Simulation summary

Formula & System & Method & Remark & Δμ per cell along the outward normal (final minus initial surface, any gaseous product removed) [e Å] \\
\hline
H-Si(110) surface with each top Si atom singly terminated & etch step (*Si)SiH3 + H(g) → *Si• + SiH4(g) (H• breaking the last Si-Si back bond; once the site has reacted with 2 H2), 1.25 nm² cell & r2SCAN+rVV10 & may include the relief of strain in an etched pit & 0.02 \\
hydroxylated α-quartz SiO₂(0001) (9.7 geminal silanols/nm²) & etch step (*O)2SiF2 + HCl(g) + NH3(g) → (*O)SiClF2 + *OH + NH3(g) (HCl breaking the Si-O back bond, with NH3 as the proton's relay), 1.44 nm² cell & r2SCAN+rVV10 & - & 0.04 \\